Computed values

| crystal | symmetry | method | remark | formation energy referenced to the C2/m phases of BeTa3Ga and ZnTa3Ga [meV per atom] |
|---|---|---|---|---|
| orthorhombic Ga2Ta6ZnBe | Amm2, orthorhombic | WC | doubtful: it includes the strain energy of another functional's geometry | -0.258 |